Computed values

1. CH3CH2I* → C2H5* + I* on Rh(111) already carrying 3.0 × 10¹⁴ CH2CHCH2/cm², slab area 1.01 × 10⁻¹⁴ cm² per cell: harmonic transition-state theory on rev-vdW-DF2 (remark: this method missed its lab check on clean surfaces' barriers; any barrier to entering the layer is left out) log10(reaction probability per collision from the gas) at 300 °C, site blocking by the layer ignored -0.1
2. *N2H4 → *NH2NH + *H on Mo(110) predosed with chlorine to 5.3 atoms nm⁻², 1.12 nm² cell: harmonic transition-state theory on r2SCAN+rVV10//rev-vdW-DF2 (remark: the same calculation in rev-vdW-DF2 missed its lab check on clean surfaces' barriers; the layer rearranges into a higher form than its reference, and a lower one may exist; any barrier to entering the layer is left out) log10(reaction probability per collision from the gas) at 300 °C, site blocking by the layer ignored 0.0
3. breakdown of RuCl2(CO)3* into RuCl2(CO)2* and CO* on an Ru(0001) surface carrying a preadsorbed Cl layer of 3.9 atoms per nm², slab area 1.02 × 10⁻¹⁴ cm² per cell: harmonic transition-state theory on rev-vdW-DF2 (remark: this method missed its lab check on clean surfaces' barriers; the saddle has no imaginary mode on a rigid slab; the layer rearranges into a higher form than its reference, and a lower one may exist; any barrier to entering the layer is left out; may be too fast, as any rise to the separated fragments isn't counted) log10(reaction probability per collision from the gas) at 300 °C, site blocking by the layer ignored 0.0
4. dissociation of adsorbed (CH3)2NNH2 into adsorbed CH3N(CH2)NH2 and H on Ir(111) at an EtCp precoverage of 1.9 nm⁻², slab area 1.61 × 10⁻¹⁴ cm² per cell: harmonic transition-state theory on rev-vdW-DF2 (remark: this method missed its lab check on clean surfaces' barriers; any barrier to entering the layer is left out; may be too fast, as any rise to the separated fragments isn't counted) log10(reaction probability per collision from the gas) at 300 °C, site blocking by the layer ignored -0.2